PbGeSi3 in R3m; DFT (PBEsol); density of states within about 0.2 eV of the Fermi level 0.140 states/eV per atom
cubic TaC, uniaxially strained by +1.5% along [111]; N12; density of states within about 0.2 eV of the Fermi level 0.305 states/eV per atom; mean Fermi velocity 9.618 10⁵ m/s; energy relative to the unstrained cell 3.196 meV/atom; uniaxial stress, positive in tension 6.830 GPa
LaAl4 in I4/mmm; TPSS; density of states within about 0.2 eV of the Fermi level 0.482 states/eV per atom
GaIr2YCa in Imm2; SCAN; density of states within about 0.2 eV of the Fermi level 0.522 states/eV per atom
InAgSe2 in R-3m, biaxially strained by +1.5% in the (11-20) plane; DFT (r2SCAN); density of states within about 0.2 eV of the Fermi level 0.195 states/eV per atom; mean Fermi velocity 3.263 10⁵ m/s; energy relative to the unstrained cell 3.213 meV/atom; mean in-plane stress, positive in tension 1.484 GPa
TaN2F4 in P-1, uniaxially strained by -3% along [001]; HSE12s; density of states within about 0.2 eV of the Fermi level 0.683 states/eV per atom
D023 InPd3; DFT (r2SCAN) (remark: doubtful: the average over energy may be far from the value at the Fermi level itself, and can even change the other way); density of states within about 0.2 eV of the Fermi level 0.309 states/eV per atom
V3Zr in Fm-3m, at the lattice parameters of TiV3; WC; density of states within about 0.2 eV of the Fermi level 1.623 states/eV per atom; mean Fermi velocity 3.596 10⁵ m/s
TaAgCu2 in Fm-3m; DFT (r2SCAN); density of states within about 0.2 eV of the Fermi level 0.376 states/eV per atom; mean Fermi velocity 4.720 10⁵ m/s; Drude plasma energy (mean over directions) 4.061 eV; resistivity times mean free path, ρλ (mean over directions) 15.36 10⁻¹⁶ Ω m²
In2TaTi3 in P4/mmm, 2.5 GPa; LDA (VWN); density of states within about 0.2 eV of the Fermi level 0.730 states/eV per atom
Co2PtPdSi2 in P4mm, +2.25% uniaxial strain along [110]; hybrid DFT (HSE06); density of states within about 0.2 eV of the Fermi level 0.355 states/eV per atom; energy relative to the unstrained cell 5.069 meV/atom; uniaxial stress, positive in tension 5.737 GPa
half-Heusler CuMgSb, at the lattice parameters of MgRhSb; HISS; density of states within about 0.2 eV of the Fermi level 0.065 states/eV per atom
Ag2BaSi2 in I4/mmm, at the lattice parameters of BaAg2Ge2; HSE12s+SOC; density of states within about 0.2 eV of the Fermi level 0.332 states/eV per atom
ZnAuYLa in F-43m; hybrid DFT (HSE06); density of states within about 0.2 eV of the Fermi level 0.609 states/eV per atom; mean Fermi velocity 5.118 10⁵ m/s; shear modulus (Hill average) 24.64 GPa; Young's modulus (Hill average) 65.70 GPa; elastic constant C11 95.41 GPa; elastic constant C12 50.68 GPa
TiAl3-type Pt3V, uniaxially strained by +1.5% along [110]; DFT (PBEsol); density of states within about 0.2 eV of the Fermi level 0.951 states/eV per atom; mean Fermi velocity 2.967 10⁵ m/s; spin polarisation near the Fermi level 24.78 %; largest spin moment on one atom 0.446 μB; energy relative to the unstrained cell 3.357 meV/atom; uniaxial stress, positive in tension 4.918 GPa [experiment: unstrained Pt3V (phase not stated): ordered moment 1 μB (for V, 1.7 K, atomically ordered)]
GaRuSr in P4/nmm; hybrid DFT (HSE06); density of states within about 0.2 eV of the Fermi level 0.298 states/eV per atom
Ga2NAs in R3m; hybrid DFT (HSE06); density of states within about 0.2 eV of the Fermi level 0.091 states/eV per atom
TaVB4 in P6/mmm, on the lattice of ScVB4; DFT (r2SCAN); density of states within about 0.2 eV of the Fermi level 0.478 states/eV per atom
RuTiK2C6 in Fm-3m, at the lattice parameters of K2TiRuO6; WC; density of states within about 0.2 eV of the Fermi level 0.433 states/eV per atom
Ru2WNbTa2 in Cmmm, 15 GPa; DFT (r2SCAN); density of states within about 0.2 eV of the Fermi level 0.592 states/eV per atom
MoGa3 in Pm-3m; DFT (PBEsol); density of states within about 0.2 eV of the Fermi level 0.734 states/eV per atom; mean Fermi velocity 4.474 10⁵ m/s; spin polarisation near the Fermi level 6.51 %; largest spin moment on one atom 0.891 μB
Sn5Ge4Si in Imm2; vdW-DF-C09; density of states within about 0.2 eV of the Fermi level 0.085 states/eV per atom
1T-HfTe2 in P-3m1, 1.5 GPa; r²SCAN+D3(BJ); density of states within about 0.2 eV of the Fermi level 0.200 states/eV per atom; mean Fermi velocity 4.084 10⁵ m/s
HgNbI4 in C2/m; HISS; density of states within about 0.2 eV of the Fermi level 0.147 states/eV per atom